{"formula": "Pb3 S1 Se2 Te1 Zn1", "sg": "Amm2, No. 38", "xc": "DFT-LDA", "remark": "doubtful: it relaxed to a cell whose proportions differ from the given one's by over 8%", "heat of formation [eV per atom]": -0.41}
{"formula": "Zn3Pt6CoNi2", "sg": "C2/m", "xc": "AM05", "remark": "doubtful: it includes the strain energy of another functional's geometry", "heat of formation [eV per atom]": -0.36}
{"formula": "Cu2 Ga2 S1 Se3", "sg": "C2, No. 5", "xc": "HSE", "heat of formation [eV per atom]": -0.66}
{"formula": "Ta1 Ti1 W1", "sg": "Amm2, No. 38", "xc": "HSE", "heat of formation [eV per atom]": 0.01}
{"formula": "CaZn3Se4", "sg": "R3m", "xc": "PET-MAD-S 1.6+D3(BJ) (machine-learned potential)", "heat of formation [eV per atom]": -1.08}
{"formula": "O4 S3 Y4", "sg": "Amm2, No. 38", "xc": "HSE", "remark": "doubtful: it includes the strain energy of another functional's geometry", "heat of formation [eV per atom]": -3.06}
{"formula": "S2 Se2 Sn3 Te2", "sg": "P3m1, No. 156", "xc": "HSE", "remark": "doubtful: it includes the strain energy of another functional's geometry", "heat of formation [eV per atom]": -0.24}
{"formula": "Au1 Bi1 Cs1 K1", "sg": "Ama2, No. 40", "xc": "HSE", "heat of formation [eV per atom]": -0.47}
{"formula": "Hf1 Sc2 Zn1", "sg": "P4/mmm, No. 123", "xc": "r²SCAN", "heat of formation [eV per atom]": -0.19}
{"formula": "As3 Ga4 N1", "sg": "Cm, No. 8", "xc": "optB86b-vdW", "remark": "doubtful: it includes the strain energy of another functional's geometry", "heat of formation [eV per atom]": -0.22}
{"formula": "O6 Ti5 Zr1", "sg": "P-62m, No. 189", "xc": "GGA-PBEsol", "heat of formation [eV per atom]": -2.70}
{"formula": "ZnSiSbAs", "sg": "I212121", "xc": "r²SCAN", "heat of formation [eV per atom]": -0.12}
{"formula": "Bi2 La2 P1 Sb1 Y2", "sg": "P2/m, No. 10", "xc": "PET-OMAD-S (machine-learned potential)", "heat of formation [eV per atom]": -1.09}
{"formula": "Au1 Cu3 Zn4", "sg": "P4/mmm, No. 123", "xc": "DFT-LDA", "heat of formation [eV per atom]": -0.15}
{"formula": "Cd1 Mg5 S3 Se3", "sg": "Pmm2, No. 25", "xc": "vdW-DF2", "heat of formation [eV per atom]": -1.31}
{"formula": "ScPt2Ga", "sg": "P63/mmc", "xc": "GGA-PBEsol", "heat of formation [eV per atom]": -1.03}
{"formula": "Ba2SrSc", "sg": "Pmmm", "xc": "DFT-LDA", "heat of formation [eV per atom]": 0.28}
{"formula": "Al1 As1 Ga5 N5", "sg": "P3m1, No. 156", "xc": "r²SCAN", "heat of formation [eV per atom]": -0.48}
{"formula": "Ag1 Al1 Sc2", "sg": "P4/mmm, No. 123", "xc": "LAK", "remark": "doubtful: it includes the strain energy of another functional's geometry", "heat of formation [eV per atom]": -0.30}
{"formula": "Cs4 Sb2 Zn1", "sg": "R-3m, No. 166", "xc": "r²SCAN+SOC", "heat of formation [eV per atom]": -0.60}
{"formula": "CaMg3Si2", "sg": "Pn-3m", "xc": "HSE", "heat of formation [eV per atom]": -0.19}
{"formula": "C3 Mo2 Nb3 Ta1", "sg": "P3m1, No. 156", "xc": "r²SCAN", "heat of formation [eV per atom]": -0.49}
{"formula": "In3Ga3SeS2Te3", "sg": "P1", "xc": "DFT-LDA", "remark": "doubtful: it includes the strain energy of another functional's geometry", "heat of formation [eV per atom]": -0.35}
{"formula": "Zr3PdAu5Al3", "sg": "Imm2", "xc": "r²SCAN+rVV10", "heat of formation [eV per atom]": -0.63}